Formula & Symmetry & Method & Bulk modulus [GPa] \\
\hline
Pd$_{8}$CuAg$_{5}$Hg$_{2}$ & I4/mmm & r²SCAN & 140 \\
GeSiSe$_{3}$ & P2$_{1}$/c & r2SCAN+D4 & 20 \\
Y$_{3}$NiSb$_{3}$ & P4/nmm & r²SCAN & 71 \\
AlTiNbO$_{6}$ & Cmmm & r²SCAN & 233 \\
Zr$_{3}$In & I4/mmm & r²SCAN & 98 \\
Ti4Ta2Ga3C4 & P-6m2 & r²SCAN & 168 \\
NaSr$_{2}$Co$_{8}$Be$_{6}$Si$_{2}$ & P4/mmm & r²SCAN & 45 \\
Ti$_{5}$Ag$_{4}$ & P4/nmm & r²SCAN & 116 \\
Cs$_{8}$ThPt$_{6}$ & R$\bar{3}$ & r2SCAN+rVV10 & 20 \\
CaSb$_{2}$O$_{4}$ & P4$_{2}$/mbc & r²SCAN & 40 \\
NaNb$_{3}$N$_{4}$ & P$\bar{3}$m1 & r²SCAN & 199 \\
AgMg$_{2}$GaS$_{4}$ & I$\bar{4}$2m & r²SCAN & 63 \\